First-principles data

Crystal, Space group, Theory, Result, measured
PdTe3, "P2/m, monoclinic", r2SCAN+rVV10, ρ 7.69 g/cm³; E_coh 3.22 eV/atom; density of states at the Fermi energy 0.374 per eV per atom, -
pyrochlore La2Hf2O7, -, r2SCAN, ρ 7.94 g/cm³; energy above the convex hull of competing phases -69 meV/atom; E_coh 7.54 eV/atom, density 7.84 g/cm³ (pyrochlore)
CaY4W2O12, "C2/m, monoclinic", r2SCAN, ρ 6.22 g/cm³; energy above the convex hull of competing phases 30 meV/atom; E_coh 6.91 eV/atom, -
Rh3Pd4As10P4, "P2_1/c, monoclinic", r2SCAN, ρ 7.41 g/cm³; energy above the convex hull of competing phases 30 meV/atom; E_coh 4.02 eV/atom; density of states at the Fermi energy 0.22 per eV per atom, -
Sc3Pb2N2, "R-3m, rhombohedral", r2SCAN+rVV10, ρ 7.51 g/cm³; energy above the convex hull of competing phases 124 meV/atom; E_coh 5.38 eV/atom; density of states at the Fermi energy 0.43 per eV per atom, -
BiVO4, "P2_13, cubic", r2SCAN, ρ 6.26 g/cm³; E_coh 5.16 eV/atom, "BiVO4 (pucherite, Pbcn): density 6.57 g/cm³"
CuCo3Si4O10Cl3, "Cm, monoclinic", r2SCAN+U+rVV10, ρ 3.66 g/cm³; energy above the convex hull of competing phases 86 meV/atom, -
Fe7Al, "I4/mmm, tetragonal", r2SCAN, ρ 7.31 g/cm³; energy above the convex hull of competing phases 5 meV/atom; E_coh 4.63 eV/atom; density of states at the Fermi energy 0.45 per eV per atom, -